## zinc blende SiGe, (110)-oriented surface, H-passivated thin film, t = 9.9 Å
optB86b-vdW results
ionization potential: 4.69 eV

## VCr5Si2 [P-4m2]
SevenNet-0 (machine-learned potential) results
speed of sound (shear waves, polycrystal): 2.925 km/s
elastic Debye temperature θD: 432.8 K

## SrEuSi4 [I-4m2]
r2SCAN results
remark: doubtful: it includes the strain energy of another functional's geometry
ΔEf: -0.49 eV atom⁻¹

## NbWS2Te2, Ta_Nb defect in a sheet, with 16.7% tantalum
PBEsol results
density of states N(E) averaged over approximately EF ± 0.4 eV: 0.669 states/eV per atom